Crystal, Symmetry, System, Functional, Remark, Result
amorphous InGaZnO4 of low density (5.53 g/cm³), -, "O atom (bonded to 3 In and 1 Zn; 3.84 Å from the defect) at an O vacancy (charge 0; the missing O was bonded to 2 In and 1 Ga; nearest metals Ga at 1.2 Å, In at 1.8 Å, In at 2.6 Å, Ga at 3.3 Å and Zn at 3.6 Å)", r2SCAN, such values missed their lab check; a learned potential made the glass, nuclear quadrupole coupling constant C_Q of ¹⁷O 2.47 MHz; EFG asymmetry parameter η 0.10
Mo, No. 229, Sc_Mo, r²SCAN + defect scattering theory, -, specific residual resistivity (dilute limit) 1.77 μΩ cm per at.%
reaction CuCl(NH3)(g) + e⁻ → CuCl(g) + NH3⁺(g) + 2e⁻, -, -, B2GP-PLYP-D3(BJ)//ωB97X-D3(BJ), not checked against measurements, thermochemical threshold at 0 K 11.91 eV
amorphous indium gallium zinc oxide with an atomic ratio of In:Ga:Zn = 3:1:2, -, "O atom (bonded to 3 In and 1 Ga at 1.87 to 2.52 Å), pristine structure from quench run 1", LAK on r²SCAN geometries, "such values missed their lab check; a learned potential made the glass; the sign means little, as η is near 1", nuclear quadrupole coupling constant C_Q of ¹⁷O -2.80 MHz
B1-phase Al0.83Sc0.17N with In occupying 12.5% of cation sites, -, "zero pressure, one Al34Sc8In6N48 SQS", HSE06 on r²SCAN+rVV10 geometries, this method missed its lab check, calculated Eg (counting any defect levels) 3.53 eV
gaseous WEtF5, -, name: ethylpentafluorotungsten, ωB97X-D3(BJ), -, central atom–ligand distance d(W–C) 2.106 Å; shortest central atom–ligand distance d(W–F) 1.846 Å; longest center-to-ligand W–F distance 1.858 Å; smallest carbon–tungsten–fluorine angle 81 deg; maximum C–W–F valence angle 151 deg; min ∠F-W-F 82 deg
bare ruthenium(0001), -, "reaction Ru(tmm)(CO)3 → C7H5O3Ru* + H* (by C-H scission; Ru(tmm)(CO)3 = tricarbonyl(trimethylenemethane)ruthenium) at a full inhibitor layer of (dimethylamino)trimethylsilane (bound by SiMe3(NMe2) → SiC5H14N* + ½ H2; 1.9 per nm²), surface cell area 1.57 nm², p = 10 Pa", transition-state theory on r²SCAN+rVV10, "not checked against measurements; from a constrained structure, not a true saddle; the inhibitors move aside, over an unknown barrier; the rate leaves out the wait in a deeper state, so may be far too fast; the top may be a constrained point on the way into the layer; with estimated vibrations", "log10(r_net / s⁻¹) per site at 150 °C, competing reactions neglected -12.5; log10(r_net / s⁻¹) per site at 250 °C, competing reactions neglected -10.4; log10(r_net / s⁻¹) per site at 350 °C, competing reactions neglected -9.0"
amorphous indium gallium zinc oxide with an atomic ratio of In:Ga:Zn = 2:1:2, -, "O atom (neighbours Ga at 1.86 Å (which has 4 O), Zn at 1.88 Å (4 O), In at 2.10 Å (5 O)), defect-free, melt-quenched sample 2, broadened by 1 eV, energy scale aligned to the experimental peak of ZnO", LAK with a full core hole on r²SCAN geometries, not checked against measurements; a learned potential made the glass, X-ray absorption cross-section σ at O K-edge peak 1 of 3 1.11 Mb; O K-edge XAS intensity at the top of peak 2 of 3 (as a cross section) 1.11 Mb; O K-edge XANES peak cross-section (peak 3 of 3) 0.54 Mb
Na2Ca2Ta3O10 (sodium calcium tantalum oxide), No. 139, r2SCAN-relaxed structure, PBEsol + Boltzmann transport with a constant mean free path, "the same calculation in r2SCAN missed its lab check; the mean Hall coefficient's sign depends on the scattering that is assumed; may not be converged; so anisotropic that a polycrystal's value can lie far from the mean; numerically unsure, as it hardly conducts in one direction", "ordinary RH (B ∥ a, B → 0, 295 K) -36.7 ×10⁻¹⁰ m³/C; initial slope dρ_H/dB of the ordinary Hall resistivity at 295 K for B ∥ c (negative if electron-like) -14.0 ×10⁻¹⁰ m³/C; ordinary Hall coefficient R0 in the weak-field limit at 295 K, averaged over directions (negative for electron-like carriers) -29.1 ×10⁻¹⁰ m³/C"
Si DB with three Si nearest neighbours near the interface of Si(001)/SiO2/HfO2, -, "0.4 Å into the Si from interface 1, the upper (001) face of Si against SiO2, total charge +1, reaction: Si-H + H in a bond of the channel → bare Si + H2", HISS, one path at one site in one model; the same calculation in HSE06 missed its lab check, "energy of the initial state with respect to a lone neutral dangling bond, a free H2 molecule and a hole at the Si VBM -0.64 eV; energy of the transition state with respect to a lone neutral dangling bond, a free H2 molecule and a hole at the Si VBM 0.36 eV; energy of the final state with respect to the bare neutral dangling bond, a free H2 molecule and a hole at the silicon valence band maximum -0.15 eV"
"rearranged form of amorphous Si3N4 with F and NH, after replacing 2.6 N per nm² by 3 F each", -, lateral cell area of 1.16 nm², r²SCAN+rVV10, "a rebuilt layer, which a real surface needn't reach; one patch of a glass that a learned potential made", mean Bader charge of added F bonded to 1 Si -0.87 e; average F-Si distance for added F with 1 bonded Si neighbors 1.579 Å
an extra Ir atom in amorphous Ru37Ta37N26, -, "relaxed from the largest voids, mean over sites", r2SCAN, not checked against measurements; a learned potential made the glass, incorporation energy with respect to bulk Ir 1.04 eV
the reaction Co(CH2CHCH2)* → Co* + CH2CHCH2* on Co/Si-terminated CoSi(100), -, -, harmonic transition-state theory on rev-vdW-DF2, this method missed its lab check on barriers; DFT didn't follow the whole path, "decadic logarithm of the forward rate coefficient in s⁻¹ at 200 °C -0.2; decadic logarithm of the forward rate coefficient in s⁻¹ at 300 °C 2.1; decadic logarithm of the forward rate coefficient in s⁻¹ at 400 °C 3.6; log10(k_rev/s⁻¹) at 300 °C, per site at unit coverages 7.6"
bare TiN(100), -, "surface Ti atom (bonded to 5 N, and to Cl of the adsorbate; 0.1 Å below the adsorbate-free surface's top heavy atom; one of 2 alike) beside intact adsorbed SiH2Cl2, coverage 0.86 per nm²", r²SCAN+rVV10, "at best metastable, as a reacted form is lower", smallest bond length d(Ti–N) 2.01 Å; largest bond length d(Ti–N) 2.25 Å; bond length between surface Ti and adsorbate Cl 2.64 Å
a-SiO2 (4.1 OH/nm²), -, "bis(ethylcyclopentadienyl)ruthenium adsorbed on a full inhibitor layer of butylphosphonic acid (bound by BuPO3H2 + OH* → PC4H10O3* + H2O; 3.4 per nm²), lateral cell area: 1.45 nm²", r²SCAN+rVV10, not checked against measurements; one patch of a glass that a learned potential made; the slab has a lower form, "molecular E_ads, negative for exothermic adsorption -0.88 eV"
wurtzite-structure AlN with 33.3% of its cation sites occupied by Lu, -, "(0001) thin film under +1% biaxial strain, one quasirandom Al32Lu16N48 supercell, monodomain state", r2SCAN, the same calculation in r2SCAN+rVV10 missed its lab check, "effective thin-film piezoelectric coefficient d33,f (substrate-clamped, along the surface normal) 11.12 pm/V"